## Ni4FeRu3 (R-3m), under an applied pressure of 2.5 GPa
CHGNet 0.3.0 (machine-learned potential) results
V/N: 12.0 A^3/atom

## low quartz (SiO2), under biaxial strain of -1% in the (0001) plane
HSE06@PBE results
theoretical energy band gap: 7.73 eV
experiment: unstrained SiO2 (quartz, P3121): band gap = 9.0 eV (approximate)

## TaN (P-62m), +0.75% biaxial strain in the (10-10) plane
r2SCAN results
DOS near EF (about ±0.2 eV): 0.087 states/eV per atom
E(ε) − E(0): 2.519 meV/atom
mean in-plane normal stress in the tension-positive convention: 4.870 GPa

## In3Al (P-6m2)
PBE results
V/N: 24.8 A^3/atom

## In6GaAlP8 (Pm)
PBEsol results
E_f: -0.24 eV/atom

## SrCaRu2O6 (I-42m), under biaxial strain of -1.2% in the (001) plane
PBE results
net magnetic moment μ: 0.38 μB/atom

## DyBi2O4F (P4/mmm)
SevenNet-l3i5 (machine-learned potential) results
c11: 174.1 GPa
c12: 86.85 GPa
c13: 25.16 GPa
c33: 113.3 GPa
c44: -27.64 GPa

## cubic ScF3
PBEsol results
shear modulus (VRH average): 43.03 GPa
VRH Young's modulus: 112.4 GPa
c11: 253.6 GPa
c12: 18.29 GPa
c44: 18.49 GPa

## WTe2, sheet
PBE results
unit cell dimension a: 3.492 Å
b: 6.310 Å
avg. NN distance rNN: 2.756 Å
thickness between the outermost atoms: 4.181 Å

## Cs2CuNbSe4 (Fddd), under an applied pressure of 0.5 GPa
PBEsol results
theoretical lowest direct bandgap: 2.043 eV

## HfSi5N8 (I-4)
PET-MAD-S 1.6 (machine-learned potential) results
E_f: -1.20 eV/atom

## Li5TaO5 (C2/m)
PBEsol results
remark: doubtful
effective mass of electrons: 0.95 m0

## Ti2Ta2NbCo5 (P4/mmm), under biaxial strain of -3% in the (110) plane
PBEsol results
remark: doubtful
E(ε) − E(0): 16.77 meV/atom

## CsSnBrI2 perovskite (P4/mmm), under biaxial strain of -0.75% in the (001) plane
rev-vdW-DF2 results
remark: doubtful
E(ε) − E(0): 0.747 meV/atom

## RuCoNi2Si8 (Cmmm), at 4 GPa
PBE results
unit cell dimension a: 7.707 Å
b: 10.88 Å
cell length c: 3.809 Å
density: 5.218 g/cm³
avg. NN distance rNN: 2.321 Å
shortest Si–X distance (X in the first shell): 2.306 Å

## InBeP (P4/nmm)
PET-OMat-S (machine-learned potential) results
frequency of the lowest Γ-point optical mode (negative values denote imaginary frequencies): -28.90 cm-1